Simulation summary

According to r2SCAN on HSE06 geometries, Zn(In) in c-In₂O₃ (charge +1, spin 1, on the In site with 6 O at a mean 2.19 Å, about C2 symmetry, nucleus: O with 3 In at 2.16 to 2.27 Å, with the most spin, mean of 2 alike) (remark: a lower, rearranged state exists) has a quadrupole coupling eQVzz/h of ¹⁷O of -10.2 MHz and a net spin on the atom (in its Voronoi cell) of 0.679 electrons.

At the HSE level, Sn adsorbed on free-standing single-layer h-BN (remark: the conduction band edge is a weakly bound state; such values missed their lab check) shows a transition level below conduction band (+2/+1) of 6.93 eV, a transition level below conduction band (+1/0) of 4.37 eV and a transition level below conduction band (0/-1) of 0.79 eV.

At the r²SCAN level, an O atom (bonded to 1 In, 1 Ga and 1 Zn; 2.77 Å from the defect) at interstitial H (charge -1; as H on metal; nearest metals In at 1.7 Å, Ga at 2.8 Å, Ga at 3.5 Å and Zn at 3.7 Å) in underdense amorphous InGaZnO₄ of density 4.75 g/cm³ (remark: such values missed their lab check; a learned potential made the glass; usually not the lowest form at this charge; the sign means little, as η is near 1) shows a quadrupole coupling C_Q of ¹⁷O of 4.99 MHz and a field-gradient asymmetry η of 0.92.

According to r2SCAN+rVV10, a 5-layer stack of InSe in AbbA BccB AbbA BccB AbbA stacking (bottom-up stacking notation, uppercase anions) (remark: not checked against measurements) has an interlayer binding energy (per interface) of 14.89 meV/Å², an electrostatic potential step (vacuum above minus below) of 0.0 mV and an out-of-plane 2D polarization (positive upward) of 0.000 pC/m.

At the PBE0-D3(BJ) on r2SCAN+rVV10 geometries level, one H2O molecule in amorphous HfO2 (at one cell's lowest site, centred 2.1 Å from the nearest atom of the undisturbed glass, closest contact H to O 1.33 Å) (remark: not checked against measurements; a learned potential made the glass; for the intact gas, which may also react with the glass) shows a solution energy (from the free gas, negative if bound) of -0.32 eV.

At the r2SCAN+rVV10 level, the reaction Si-C + NH3 → Si-NH2 + H-C of one molecule with one Si-C bond in CH₂-bridged OSG (SiCOH) with CH₂ at 25% of the bridging sites (modeled as Si₃₂C₁₆O₄₈H₃₂) (single typical site: bond length 1.87 Å, Si under attack with 2 O and 2 C neighbors, departing C with 2 H and 2 Si neighbors and angles to the bond of 109°, 110° and 111°) (remark: the glass is a bond-switching model) shows a zero-point correction to the energy of the molecule beside the bond before it reacts (relative to the free gas and the empty glass) of 0.03 eV, a zero-point correction to the transition-state energy (relative to the free gas and the empty glass) of -0.05 eV and a zero-point correction to the reaction energy (from the free gas and the empty glass) of 0.09 eV.

At the r2SCAN+rVV10 level, the reaction Si-O + HF → Si-F + H-O of one molecule with one Si-O bond in non-crystalline SiOCN with 11 atom % H (represented by Si₄₀O₄₀N₁₈C₁₀H₁₄) (at one 1.63 Å bond picked as typical, with the attacked Si bonded to 2 O, 1 N and 1 C, and the leaving O to 2 Si at an angle of 126° to the bond, in the product) (remark: the glass is a bond-switching model; the attacked bond doesn't fully break) shows a distance from the attacked Si to the leaving O of 1.93 Å, a distance from the attacked Si to the molecule's F of 1.65 Å, a distance from the molecule's F to the transferred H of 1.95 Å and a distance from the leaving O to the transferred H of 0.99 Å.

According to r2SCAN-D4//PBE0-D3(BJ), the gas-phase reaction Mo(NMe2)4 + H2O → Mo(NMe2)3(OH) + HNMe2 (remark: not checked against measurements; the barrier from the reactants' complex may be much higher) has an activation enthalpy at 298 K (one step, from separated reactants) of 0.7 kJ/mol.

According to HSE06 on r2SCAN+rVV10 geometries, P42/nmc Hf₀.₅Zr₀.₅O₂ containing 6.25 cation% Gd, 3.12 cation% Si and compensating vacancies on 1.56% of O sites (stress-free, Zr₁₅Hf₁₄Gd₂SiO₆₃ SQS supercell, one configuration) (remark: the same calculation in r2SCAN+rVV10 missed its lab check) has an energy relative to the polar Pca21 phase of -14.4 meV per formula unit.

According to HSE, interstitial carbon diffusion in GaP (path: the lowest for long-range travel, charge 0) (remark: not checked against measurements) has a migration barrier of 0.94 eV, a migration volume (positive if pressure raises the barrier) of -0.3 Å³, a slope of the migration barrier with tensile biaxial strain in the (001) plane (minimum over orientations) of -116 meV/%, a slope of the migration barrier with tensile biaxial strain in the (001) plane (maximum over orientations) of 100 meV/%, a slope of the migration barrier with tensile strain under uniaxial stress along [110] (minimum over orientations) of -82 meV/% and a slope of the migration barrier with tensile strain under uniaxial stress along [110] (maximum over orientations) of 77 meV/%.

At the vdW-DF2 level, AlMe3 adsorbed on TiN(111), with a full layer of O in the places of the next N, and H on one O in three (coverage 1.08 per nm², intact) (remark: not checked against measurements; an idealized termination) shows an adsorption energy (against half a free Al2Me6 molecule) of -1.00 eV.

At the harmonic transition-state theory on r2SCAN+rVV10//rev-vdW-DF2 level, CO* → C* + O* on O-precovered Mo(110) (10.7 O/nm²) (surface cell area 1.12 nm²) (remark: the same calculation in rev-vdW-DF2 missed its lab check on clean surfaces' barriers; the layer has a lower arrangement that the search missed; the layer rearranges into a higher form than its reference, and a lower one may exist) shows a log10 of the forward rate constant in s⁻¹ (200 °C) of 0.6, a log10 of the forward rate constant in s⁻¹ (300 °C) of 2.5, a log10 of the forward rate constant in s⁻¹ (400 °C) of 3.8 and a log10 of the backward rate constant in s⁻¹ (300 °C, per site at unit coverages) of -10.5.

According to r2SCAN+rVV10, a single Ru adatom on Cu(100) with Si in a quarter of its top layer (remark: functionals disagree on its spin; the added element's arrangement is assumed) has a distance to the nearest Cu atom (at the easiest hop's saddle) of 2.35 Å, a height above the clean surface's outermost atom (at the easiest hop's saddle) of 1.71 Å, a Bader charge (at the easiest hop's saddle) of 0.09 e and a magnitude of its Hirshfeld spin moment (at the easiest hop's saddle) of 2.28 μB.

According to ωB97M-V without VV10//ωB97X-D3(BJ), gaseous TiF4(C2H4) (name: (ethylene)tetrafluorotitanium) (remark: not checked against measurements) has a mean static electronic polarizability of 8.85 Å³.

According to scalar-relativistic PBE0, an isolated pair of neutral I and Ir atoms (lowest electronic state found, relative to the separate atoms) (remark: not checked against measurements; lacks spin-orbit coupling, which matters here) has an interaction energy (1.2 Å apart) of 135.0 eV, an interaction energy (1.3 Å apart) of 86.51 eV, an interaction energy (1.4 Å apart) of 54.50 eV, an interaction energy (1.5 Å apart) of 33.79 eV, an interaction energy (1.6 Å apart) of 20.31 eV and an interaction energy (1.8 Å apart) of 5.872 eV.

According to B3LYP-D4/C-PCM with no outer waters, [Ni(CH₃S)(H₂O)₅]+ in water (octahedral, triplet, ligand bound by 1 thiol S; ligand, in any protonation state: methanethiolate) has a bond length from Ni to the ligand's thiol S of 2.362 Å, a shortest bond length from Ni to water of 2.120 Å and a longest bond length from Ni to water of 2.154 Å.